Computed values

Task: estimate the DFT (PBEsol) result for Co2SnV in Fm-3m.
Answer: net magnetic moment μ 0.74 μ_B/atom
Experiment gives it a saturation moment per atom of 0.302 μB (L2_1 Heusler).

Q: What does HSE06 hybrid DFT give for Co2FeRuY4 in Pm (-0.75% equibiaxial strain in (010)) (remark: doubtful: the cells may be in different spin or electronic states, so their differences needn't come from the stated change)?
A: The net magnetic moment μ is 0.58 μ_B/atom.

Task: estimate the PBEsol+SOC result for Se7TeVW3 in P3m1.
Answer: net magnetic moment μ 0.07 μ_B/atom

Q: What does r2SCAN meta-GGA give for FeHfPd6 in P4/mmm (remark: not the ground state)?
A: The net magnetic moment μ is 0.55 μ_B/atom.

Task: estimate the BEEF-vdW result for Cu4MnS5 in I-4.
Answer: net magnetic moment μ 0.11 μ_B/atom

Q: What does r2SCAN meta-GGA give for iron in Fm-3m (+1.2% shear, axes [001] and [110])?
A: The net magnetic moment μ is 2.56 μ_B/atom.
As measured, unstrained Fe (bcc, Im-3m) has a saturation moment per atom of 2.219 μB (extrapolated to 0 K).

Q: What does DFT (PBEsol) give for Ge2Ir2U in I4/mmm (biaxially strained by +3% in the (001) plane, cell otherwise fixed) (remark: not the ground state)?
A: The net magnetic moment μ is 0.49 μ_B/atom.

Q: What does HSE06 hybrid DFT give for AlGd3O in P-4m2 (pressurized to 1.5 GPa)?
A: The net magnetic moment μ is 0.00 μ_B/atom.

Q: What does DFT-LDA give for cubic perovskite O3SrV (+4.5% shear, axes [110] and [001]) (remark: doubtful: the k-mesh, or the interpolation on it, may be too coarse)?
A: The net magnetic moment μ is 0.06 μ_B/atom.

Q: What does r2SCAN meta-GGA give for O6SnV2 in P-31m (AFM, alternating (0001) planes)?
A: The net magnetic moment μ is 0.00 μ_B/atom.

Q: What does PBEsol+SOC give for orthorhombic CuO2Sr?
A: The net magnetic moment μ is 0.08 μ_B/atom.

Q: What does DFT (PBEsol) give for BaCl6V in R-3?
A: The net magnetic moment μ is 0.12 μ_B/atom.